Calculated properties

MgAs2O6 (P-31m), -0.8% uniaxial strain along [11-20] by DFT-HSE06 => lowest optical phonon frequency at Γ (imaginary shown as negative) 204.3 cm⁻¹